Calculated properties

According to r²SCAN+rVV10, the reaction O(g) → O(surface) on rhodium (111) surface, bare before adsorption, with 12.1 × 10¹⁴ O atoms/cm² adsorbed (0.75 nm² cell) (remark: this method missed its lab check; a rebuilt layer, which a real surface needn't reach; r2SCAN+rVV10's magnetism here may be an artefact) has a ΔE_r averaged over coverage from 0 to this value of -4.59 eV.
According to r²SCAN+rVV10, the reaction O(surface) + 2 HF(g) → 2 F(surface) + H2O(g) on SiO2(0001) (α-quartz, initially bare, Si-O-Si terminated) after O → 2 F substitution at 2.8 sites/nm² (1.44 nm² cell) (remark: not checked against measurements) has a ΔE_r averaged over coverage from 0 to this value of -1.66 eV and an average ΔE of reaction over the coverage range from 1.4 per nm² to the present coverage of -1.54 eV.
According to RPBE//r²SCAN+rVV10, the reaction NH3(g) → N(surface) + 3/2 H2(g) on initially bare W(110), after adsorbing 10.6 N per nm² (0.85 nm² cell) (remark: r2SCAN+rVV10 missed its lab check; a rebuilt layer, which a real surface needn't reach) has a ΔE_r averaged over coverage from 0 to this value of -0.38 eV.
At the RPBE//r²SCAN+rVV10 level, the reaction N(surface) + 3/2 F2(g) → 3 F(surface) + 1/2 N2(g) on initially bare ZrN(100), after replacing 7.2 N per nm² by 3 F each (0.84 nm² cell) (remark: not checked against measurements; a rebuilt layer, which a real surface needn't reach) shows a ΔE_r averaged over coverage from 0 to this value of -10.34 eV.
According to rev-vdW-DF2//r²SCAN+rVV10, the reaction HCl(g) → HCl(surface, split or whole) on rearranged form of amorphous Al2O3 with OH, after adsorbing 0.9 HCl per nm² (1.11 nm² cell) (remark: not checked against measurements; a rebuilt layer, which a real surface needn't reach; one patch of a glass that a learned potential made) has a ΔE_r averaged over coverage from 0 to this value of -1.52 eV.
At the HSE06//r²SCAN+rVV10 level, the reaction F(g) → F(surface) on initially bare 4H-SiC(11-20) slab + 1.9 F nm⁻² (1.07 nm² cell) (remark: r2SCAN+rVV10 missed its lab check on metals) shows a ΔE_r averaged over coverage from 0 to this value of -5.30 eV.
At the RPBE//r²SCAN+rVV10 level, the reaction HCl(g) → HCl(surface, split or whole) on Ge(111):H with one H on every top-layer Ge atom, after uptake of 0.8 HCl per nm² (1.25 nm² cell) (remark: r2SCAN+rVV10 missed its lab check on metals; a rebuilt layer, which a real surface needn't reach) shows a ΔE_r averaged over coverage from 0 to this value of 0.27 eV.
At the r²SCAN+rVV10 level, the reaction Cl(g) → Cl(surface) on initially bare Si0.5Ge0.5(100)-p(2×2) with buckled dimers after adsorption of 3.3 Cl per nm² (1.23 nm² cell) (remark: this method missed its lab check on metals; one random arrangement of the alloy) shows a ΔE_r averaged over coverage from 0 to this value of -3.93 eV.
At the r²SCAN+rVV10 level, the reaction 1/2 H2(g) → H(surface) on NbN(100) slab, initially bare, with H surface coverage of 10.3 atoms per square nanometre (0.78 nm² cell) (remark: not checked against measurements; a rebuilt layer, which a real surface needn't reach) shows a ΔE_r averaged over coverage from 0 to this value of -0.12 eV and an average ΔE of reaction over the coverage range from 7.7 per nm² to the present coverage of -0.20 eV.
According to r²SCAN+rVV10, the reaction O(surface) + Br2(g) → 2 Br(surface) + 1/2 O2(g) on surface obtained from bare rutile SnO2(110) by removing 2.3 O per nm² and incorporating 2 Br for every O lost (1.29 nm² cell) (remark: not checked against measurements; sensitive to the slab's thickness) has a ΔE_r averaged over coverage from 0 to this value of -1.05 eV.
According to RPBE//r²SCAN+rVV10, the reaction O(surface) + 2 HF(g) → 2 F(surface) + H2O(g) on pristine monoclinic WO3(001) slab after swapping 0.9 O atoms per nm² for 2 F atoms each (1.08 nm² cell) (remark: not checked against measurements) has a ΔE_r averaged over coverage from 0 to this value of -0.39 eV.
According to rev-vdW-DF2//r²SCAN+rVV10, the reaction O(g) → O(surface) on initially unpassivated cubic TaN(100) with oxygen adsorbed to an areal density of 10.4 atoms/nm² (0.77 nm² cell) (remark: not checked against measurements; a lower structure may exist; a rebuilt layer, which a real surface needn't reach; r2SCAN+rVV10's magnetism here may be an artefact; the slab may be too thin; the starting surface has a lower form) has a ΔE_r averaged over coverage from 0 to this value of -7.30 eV.